formula; space group; case; theory; remark; result
ordered In1.5Al0.5O3; R3; -; r2SCAN; -; "ρ 6.734 g/cc; average nearest-neighbour interatomic distance 1.994 Å; lattice parameter a 5.327 Å; c 14.07 Å; average distance from the O site to its 4 nearest neighbors 2.130 Å"
As1 Bi1 Mg2 P2; P1; -; TPSS; -; ΔE_f -0.3 eV atom⁻¹
Cu2 Ga1 Si1; P4/mmm; on the lattice of Ni2GaSi; HSE06; doubtful; mean magnitude of the group velocity on the Fermi surface 10.39 10⁵ m/s
Ba2 O1 S3 Ti1; Immm; on the lattice of Ba2HfOS3; PBEsol; "doubtful: two programs disagree under PBEsol; without LO-TO splitting"; highest optical phonon frequency at Γ 346 cm-1
YSc3In4; I4/mmm; -; SevenNet-l3i5 (machine-learned potential); -; "G_H 23.16 GPa; Hill-averaged Young's modulus 62.11 GPa; elastic modulus C11 98.03 GPa; elastic modulus C12 36.34 GPa; elastic modulus C13 56.21 GPa; elastic modulus C33 93.77 GPa"
W3Ag; Pm-3m; -; AM05; -; volume 15 A^3/atom
Pb5Se4Te; R-3m; at 8 GPa; r2SCAN; -; relative volume variation -11.64 %
Mg2ScPb; P4/mmm; -; HSE06; -; "electronic DOS in a window of about ±0.2 eV centered on the Fermi energy 0.311 states/eV per atom; mean magnitude of the group velocity on the Fermi surface 7.723 10⁵ m/s; G_H 39.63 GPa; Hill-averaged Young's modulus 95.63 GPa; elastic modulus C11 104.0 GPa; elastic modulus C12 44.90 GPa"
Ba1 S3 Sr2; P-3m1; -; r2SCAN; -; "lattice parameter a 4.360 Å; c 10.71 Å; ρ 3.848 g/cc; average nearest-neighbour interatomic distance 3.068 Å"
In1 Pt2 Zn1; Pmm2; -; PBEsol; -; volume 16 A^3/atom
Ca2YAuO6; Fm-3m; -; r2SCAN; -; "wavenumber of the lowest-lying optical phonon at the Brillouin zone centre (negative if imaginary) -227.6 cm-1; relative permittivity ε_r (electronic contribution, averaged over directions) 4.875; long-wavelength refractive index n_∞ averaged over polarisation directions 2.208; Δn (n_e − n_o) 0.000"
Cd2 Mg1 Se1 Te2; C2; -; PET-OMAD-S (machine-learned potential); -; volume 28 A^3/atom
Mg1 O6 Sb2; P-31m; -; r2SCAN; without LO-TO splitting; highest optical phonon frequency at Γ 661 cm-1
Cd1 Hg2 S1 Te3 Zn1; Amm2; -; PBEsol; -; compression modulus 48 GPa
Ag2 Cu2 Zn1; I4/mmm; -; PBEsol; -; wavenumber of the lowest-lying optical phonon at the Brillouin zone centre (negative if imaginary) 90.88 cm-1
S1 Se7 W1 Zr3; Pm; on the lattice of Mo3WSSe7; rVV10; -; electronic DOS in a window of about ±0.4 eV centered on the Fermi energy 0.586 states/eV per atom